ScZrV$_{2}$Bi$_{2}$ (I4mm), on the lattice of ScZrV2Sb2 by PET-OMAD-S (machine-learned potential) (remark: without LO-TO splitting) -> top optical phonon 298 cm-1
Co4GaAlSn2 (Pmmm) by MACE-MPA-0 (machine-learned potential) (remark: without LO-TO splitting) -> top optical phonon 293 cm-1